Computed values

## Al₄P₆S₁₈ [C2]
r2SCAN+rVV10 results
shear modulus of elasticity: 22 GPa
modulus of elasticity: 54 GPa

## CaCr₂O₄ [Pmma]
r²SCAN results
shear modulus of elasticity: 66 GPa
modulus of elasticity: 171 GPa

## LaYCo2Ru2 [P-4m2]
PBEsol results
shear modulus of elasticity: 22 GPa
modulus of elasticity: 63 GPa

## SrLa4Ni2N5 [I4/mmm]
r²SCAN results
shear modulus of elasticity: 49 GPa
modulus of elasticity: 128 GPa

## Zr4PtB6 [Cmmm]
r²SCAN results
shear modulus of elasticity: 170.3 GPa
modulus of elasticity: 408 GPa

## C₃Ca₂ [C2/m]
r²SCAN results
shear modulus of elasticity: 45 GPa
modulus of elasticity: 114 GPa

## α-AlH₄Na
r²SCAN results
shear modulus of elasticity: 15 GPa
modulus of elasticity: 36 GPa

## MgMoO₃ [Cmcm]
r2SCAN+U results
shear modulus of elasticity: 91 GPa
modulus of elasticity: 231 GPa

## CNTc₃ [P6₃mc]
r²SCAN results
shear modulus of elasticity: 158 GPa
modulus of elasticity: 415 GPa

## BaIrNiO₆Rb [R3̄m]
r2SCAN+U results
shear modulus of elasticity: 42 GPa
modulus of elasticity: 110 GPa

## Ni₈Sn [I4/mmm]
r²SCAN results
shear modulus of elasticity: 84 GPa
modulus of elasticity: 220 GPa

## CrFeAs [P-62m]
r²SCAN results
shear modulus of elasticity: 55 GPa
modulus of elasticity: 134 GPa

## Co₄PdZn₅ [P2₁]
PBEsol results
shear modulus of elasticity: 63 GPa
modulus of elasticity: 168 GPa

## AsGaPoZn [P3m1]
r²SCAN results
shear modulus of elasticity: 29 GPa
modulus of elasticity: 73 GPa

## BeCaSi [P4/nmm]
r²SCAN results
shear modulus of elasticity: 50 GPa
modulus of elasticity: 119 GPa

## B₄₈Ca₇F₁₂Li₁₀Rb₂ [P4/mmm]
r2SCAN+rVV10 results
shear modulus of elasticity: 65 GPa
modulus of elasticity: 160 GPa

## MoS₈W [P1]
r2SCAN+rVV10 results
shear modulus of elasticity: 16 GPa
modulus of elasticity: 40 GPa

## Al₂O₄Ti [Fd3̄m]
r2SCAN+U results
shear modulus of elasticity: 61 GPa
modulus of elasticity: 167 GPa

## Fe₄Ni₃PtSi₁₆ [P4̄m2]
r²SCAN results
shear modulus of elasticity: 61 GPa
modulus of elasticity: 165 GPa

## anti-Ruddlesden–Popper Ca4As2O [I4/mmm]
r2SCAN+rVV10 results
shear modulus of elasticity: 47 GPa
modulus of elasticity: 113 GPa

## Sr3Al2O6 [I4/mmm]
r²SCAN results
shear modulus of elasticity: 76 GPa
modulus of elasticity: 191 GPa

## Li₅N₂Ni [P3̄m1]
PBEsol results
shear modulus of elasticity: 36 GPa
modulus of elasticity: 90 GPa

## Ge₂Mn₃SiTi₃ [P6̄2m]
r²SCAN results
shear modulus of elasticity: 83 GPa
modulus of elasticity: 202 GPa

## Be₄MgN₄Zn [P2/m]
r²SCAN results
shear modulus of elasticity: 140 GPa
modulus of elasticity: 342 GPa

## CK₃NaO₃SSe [P31m]
r²SCAN results
shear modulus of elasticity: 13 GPa
modulus of elasticity: 32 GPa

## C₇Cr₈Ir [P6̄m2]
PBEsol results
shear modulus of elasticity: 252 GPa
modulus of elasticity: 613 GPa

## LiBe4P3 [R-3m]
r²SCAN results
shear modulus of elasticity: 56 GPa
modulus of elasticity: 133 GPa

## CoCuF₇Sr [C2/c]
r2SCAN+U results
shear modulus of elasticity: 30 GPa
modulus of elasticity: 77 GPa

## Fe₃Mn₃PSi₂ [P6̄2m]
r²SCAN results
shear modulus of elasticity: 109 GPa
modulus of elasticity: 272 GPa

## Na₄O₄Ru [I4/m]
r²SCAN results
shear modulus of elasticity: 31 GPa
modulus of elasticity: 78 GPa

## Mn₅PdPt₄ [P4/m]
r²SCAN results
shear modulus of elasticity: 90 GPa
modulus of elasticity: 230 GPa

## NbSnTl₃ [R3̄m]
r²SCAN results
shear modulus of elasticity: 40 GPa
modulus of elasticity: 99 GPa